Simulation summary

Q: What does PBE0-D3(BJ)//ωB97X-D3(BJ) give for the gas-phase dissociative ionization e⁻ + Ta(NEt)F3 → Ta(NEt)F2 + F⁺ + 2 e⁻ (remark: not checked against measurements)?
A: The thermochemical threshold Eth(0 K) is 23.79 eV.

Q: What does LAK on r2SCAN geometries give for an In atom (bonded to 5 O; 2.78 Å from the defect) at interstitial H (charge +1; as a hydroxyl; nearest metals In at 2.7 Å, In at 2.7 Å, Ga at 2.8 Å, In at 2.8 Å and In at 2.9 Å) in amorphous In-Ga-O with In:Ga = 1:1 (remark: such values missed their lab check, which had only other elements; a learned potential made the glass; includes a lasting rearrangement of the glass)?
A: The ¹¹⁵In NMR quadrupolar coupling parameter C_Q is 197 MHz.

Task: estimate the LAK on r2SCAN geometries result for an In atom (bonded to 5 O and 1 H; to 6 O without the defect; 2.31 Å from the defect) at an O vacancy holding one H (charge +1; as H on metal; the missing O was bonded to 3 In; nearest metals In at 2.2 Å, In at 2.2 Å, In at 2.3 Å, In at 3.8 Å and In at 3.8 Å) in amorphous In2O3 (remark: such values missed their lab check, which had only other elements; a learned potential made the glass).
Answer: ¹¹⁵In NMR quadrupolar coupling parameter C_Q 292 MHz

Task: estimate the ωB97M-V//ωB97X-D3(BJ) result for the cleavage of an isolated Mo(NH2)⁻ ion into Mo⁻ and neutral NH2 (remark: not checked against measurements).
Answer: fragmentation energy at 0 K 2.75 eV

Task: estimate the harmonic transition-state theory on rev-vdW-DF2 result for the reaction CF3CHCHC(CF3)O* → CF3CCHC(CF3)O* + H* on Al-terminated θ-CuAl2(001) (remark: this method missed its lab check on barriers).
Answer: lg(k_fwd/s⁻¹) at 200 °C -0.2, lg(k_fwd/s⁻¹) at 300 °C 2.2, lg(k_fwd/s⁻¹) at 400 °C 4.0 and log10 of the reactive sticking coefficient at 300 °C 0.0

Q: What does r2SCAN+rVV10 give for the band of the O-H stretch of weakly hydrogen-bonded OH bonded to Si (one mode per cell) at the reacting site after the step O-H* + SiCl4 → O-SiCl3* + HCl on amorphous SiO2 with a surface OH density of 4.1 nm⁻² (1.5 nm² cell) (remark: one small patch, and a learned potential made the glass; the product may have lower forms)?
A: The d_avg of the bonds involved in the stretching mode is 0.966 Å, the bond-projected interatomic force constant in Cartesian coordinates is 47.2 eV/Å² and the hydrogen-to-chlorine distance in the hydrogen bond is 2.40 Å.

Q: What does r2SCAN+rVV10 give for the etch step Cl2(g) → Cl (on a further Si) + Cl (on a further Si), with the surface's Si-Si parted (the first reaction of Cl2 near the Si-Si back bond of (*Si)SiF3; once the site has reacted with 2 F2) on Si(100)-(2×1), with one F on each dimer atom (1.18 nm² cell)?
A: The TS bond distance of the Cl–Cl bond cleaved in the reaction is 2.09 Å.

Task: estimate the transition-state theory on ωB97M-V//r2SCAN+rVV10 result for 1,2,4-triazole adsorbed on a-Si3N4 with 4.3 NH2/nm² and 4.3 NH/nm² (1.16 nm² cell, gas at 10 Pa) (remark: not checked against measurements; one patch of a glass that a learned potential made; the slab has a lower form).
Answer: log10 θ_mol,eq (fractional, non-reactive) at 250 °C -3.0